Calculated properties

crystal & theory & remark & log10 of the forward rate constant in site⁻¹ s⁻¹ at 200 °C and unit coverages & log10 of the forward rate constant in site⁻¹ s⁻¹ at 300 °C and unit coverages & log10 of the forward rate constant in site⁻¹ s⁻¹ at 400 °C and unit coverages \\
\hline
RhCl(PF3)2 + H → Rh(PF3)2 + HCl reaction with all species adsorbed on Rh(211) & harmonic transition-state theory on r²SCAN+rVV10//rev-vdW-DF2 & the same calculation in rev-vdW-DF2 missed its lab check on barriers; a bond is so stretched that an adsorbate may be little more than its pieces; freeing the products takes more than this barrier; the barrier may be far too high, as the path may not begin at the reactant's lowest pose; probably too high; only an estimate, as no saddle converged; the slab's lower magnetic state isn't used; a reactant or product has no intact minimum & -0.5 & 2.2 & 4.2 \\